First-principles data

r2SCAN run on Si: silicon with 1 In and 2 Si added, in charge state +2, structure 5bba5c finished: E_rel (start = 0) = -1.29 eV
PBEsol run on HfO2: polar orthorhombic HfO2 with 1 Si, 1 Y and 1 H added, and 2 Hf removed, structure 9f6673 finished: E_rel (start = 0) = -0.48 eV